DFT results

With DFT (r2SCAN), we obtain for Ca interstitial in hydrogenated amorphous silicon nitride (a-SiN:H, 20 at.% H) (charge state 0, averaged over cells) (remark: not checked against measurements; the glass is a bond-switching model; the guest binds to a flaw of the glass in some cells; a lower path may be missing) a migration barrier over 10 Å from the lowest-energy site of 2.55 eV. Calculations on an In atom (bonded to 4 O; 3.87 Å from the defect) at an O vacancy holding one H (charge -1; as H on metal; the missing O was bonded to 2 In and 1 Ga; nearest metals Zn at 1.7 Å, In at 2.0 Å, In at 2.5 Å, Zn at 3.0 Å and Ga at 3.5 Å) in amorphous InGaZnO4 (cooled at 270 K/ps) with DFT (r2SCAN) (remark: such values missed their lab check, which had only other elements; a learned potential made the glass; it may ionize in a larger cell; metals trap two of the electrons, and in HSE06 such forms are almost never as stable as charge +1) yield a ¹¹⁵In quadrupolar coupling constant C_Q of 192 MHz and an asymmetry parameter of the nuclear quadrupole interaction of 0.36.